DFT results

1. B1 MgO, Mg-site Zr (Zr_Mg), q = +1, spin S = 1/2: PBEsol interatomic separation r(Zr-O) for the 2 O atoms closest to Zr 2.10 Å, Zr–O distance (3rd to 6th nearest O atoms) 2.18 Å